First-principles data

NiCu2Zn (P4/mmm) (element: Ni) was studied in r2SCAN, with a core hole, where its average Ni 2p3/2 binding energy (core-hole method) equals 852.12 eV and its ΔEB of Ni 2p3/2 (max − min over sites) equals 0.00 eV.
Within r2SCAN, with a core hole, HfTiNiRh5 (P4/mmm) (element: Ni) is found to have an average Ni 2p3/2 binding energy (core-hole method) of 852.16 eV and a ΔEB of Ni 2p3/2 (max − min over sites) of 0.00 eV.
NiCuAu2 (P4/mmm) (element: Ni) was studied in r2SCAN, with a core hole, where its average Ni 2p3/2 binding energy (core-hole method) equals 851.38 eV and its ΔEB of Ni 2p3/2 (max − min over sites) equals 0.00 eV.
Within r2SCAN, with a core hole, La2MgNi2 (P4/mbm) (element: Ni) is found to have an average Ni 2p3/2 binding energy (core-hole method) of 852.17 eV and a ΔEB of Ni 2p3/2 (max − min over sites) of 0.00 eV.
Within r2SCAN, with a core hole, CaLa4Ni2N3 (Amm2) (element: Ni) is found to have an average Ni 2p3/2 binding energy (core-hole method) of 852.23 eV and a ΔEB of Ni 2p3/2 (max − min over sites) of 0.44 eV.
ScNi4Ga (F-43m) (element: Ni) was studied in r2SCAN, with a core hole, where its average Ni 2p3/2 binding energy (core-hole method) equals 852.42 eV and its ΔEB of Ni 2p3/2 (max − min over sites) equals 0.00 eV.
Within r2SCAN, with a core hole, LaNi2P2 (I4/mmm) (element: Ni) is found to have an average Ni 2p3/2 binding energy (core-hole method) of 852.65 eV and a ΔEB of Ni 2p3/2 (max − min over sites) of 0.00 eV.
K2NiP (P-6m2) (element: Ni) was studied in r2SCAN, with a core hole, where its average Ni 2p3/2 binding energy (core-hole method) equals 852.33 eV and its ΔEB of Ni 2p3/2 (max − min over sites) equals 0.00 eV.
Ca3NiN (Cmcm) (element: Ni) was studied in r2SCAN, with a core hole, where its average Ni 2p3/2 binding energy (core-hole method) equals 851.74 eV and its ΔEB of Ni 2p3/2 (max − min over sites) equals 0.00 eV.